Simulation summary

Calculations on TiTa3Mo4 [Cmm2] (+1% biaxial strain in the (010) plane) with r2SCAN meta-GGA yield a DOS near EF (about ±0.2 eV) of 0.895 states/eV per atom, a strain energy per atom of 2.814 meV/atom and an average in-plane stress (tensile positive) of 2.633 GPa. With DFT (PBE), we obtain for YSc2InN4 [R3m] a V/N of 12.7 Å³/atom. With SevenNet-l3i5 (machine-learned potential), we obtain for Mg14AlSb [P-6m2] a V/N of 22.5 Å³/atom. Calculations on Al3AsGa2N4 [#44] with MS2 yield a V/N of 12.6 Å³/atom. Calculations on SeTeZn2 [#156] (uniaxially strained by +2% along [0001]) with DFT (PBE) yield a strain energy per atom of 2.573 meV/atom and an applied uniaxial stress (σ > 0 for tension) of 1.675 GPa. With HSE06 hybrid DFT, we obtain for a freestanding sheet of Sb2Se2Te a calculated direct gap Eg,dir of 1.374 eV. With PET-OMat-S+D3(BJ) (machine-learned potential), we obtain for Al2GaIn3P6 [#156] an E_form of -0.32 eV atom⁻¹. Calculations on Ba3Nb2O9Sr [#164] (+3% (0001) biaxial strain) with DFT (PBE) yield an ε⊥ (normal to the (0001) plane) of -3.355 %.